* CdCl2-type cobalt chloride, uniaxial [112̄0] strain of +0.8%: LDA (VWN) magnetization M 1.00 μ_B/atom
* lanthanum manganese tin oxide (La₃Mn₅SnO₁₄) (P321): PBE+U magnetization M 0.87 μ_B/atom
* strontium manganese cobalt arsenide (SrMnCoAs₂) (I4̄m2), +1.6% biaxial strain in (001), no Poisson relaxation: RPBE (remark: doubtful) magnetization M 0.26 μ_B/atom
* vanadium aluminum oxide (V₃AlO₆) (R3): DFT (PBE) magnetization M 0.20 μ_B/atom
* Co-Cu-Sn-Bi compound CoCuSnBi (P3m1), using the AuCuSnBi cell parameters: WC magnetization M 0.00 μ_B/atom
* 2H-BaCoO3 (P63/mmc): DFT (PBEsol) magnetization M 0.20 μ_B/atom
* cesium rubidium cobalt fluoride (CsRb₂CoF₅) (P4/mbm): PBE+U magnetization M 0.33 μ_B/atom
* CrTaN2 (P4/mmm), spins alternating (001) planes: DFT (PBE) magnetization M 0.00 μ_B/atom
* Fe3SnGe (R3m), -1.5% biaxial strain in the (0001) plane: DFT (PBE) magnetization M 1.17 μ_B/atom
* europium manganese ruthenium germanide (Eu₂Mn₂RuGe₅) (Ibam): PBE+U magnetization M 0.90 μ_B/atom
* SrMnO₃ (strontium manganite) (P6₃/mmc), ferromagnetic (0001) planes stacked antiferromagnetically: PBE+U magnetization M 0.00 μ_B/atom
* sodium barium iron oxide (NaBa₂Fe₃O₆) (Fmmm): r2SCAN meta-GGA magnetization M 0.00 μ_B/atom